Computed values

We ran DFT-HSE06 on InAl3Sb4 in R3m and found that its calculated widest gap near the Fermi level is 1.461 eV and its calculated gap between filled and empty levels is 1.461 eV.

When Ga₄S₄TeSe in Imm2, No. 44 is calculated with DFT-PBEsol, the volume is 25 Å³ per atom.

We ran r²SCAN+SOC on a neutral Sn vacancy (VSn) in SnPtRh₂ in P4/mmm, No. 123 (relative to the pure elements, supercell of 32 atoms) and found that its formation energy is 3.4 eV.

When the (001) surface of Pd4Cu3Sn2 in C2/m (15.9 Å film) is calculated with DFT-HSE06, the calculated band gap is 0.0 eV.

We ran DFT-r2SCAN on In₂CuAgTe₄ in I4̄2m, No. 121 and found that its lattice constant a is 6.374 Å and its lattice constant c is 12.64 Å.

When the (100) facet of PtCaGeSi₂ in I4mm, No. 107 (12.8 Å thin film) is calculated with DFT-r2SCAN, the mean distance to the nearest neighbour is 2.545 Å, the distance between the film's outermost nuclei is 10.97 Å and the shortest distance between two atoms is 2.301 Å.

We ran DFT-PBEsol on Al at the Ga position (AlGa) in GaSr₄Si₃ in Pmm2, No. 25 (1/4 substitution) (remark: doubtful: the average over energy may be far from the value at the Fermi level itself, and can even change the other way) and found that its density of states within about 0.4 eV of the Fermi level is 0.444 states/eV per atom.

We ran DFT-r2SCAN on Sc at the Zr position (ScZr) in ordered ZrSb₀.₅P₀.₅ in P6₃/mmc, No. 194 (1/16 substitution) and found that its substitution energy is -0.1 eV.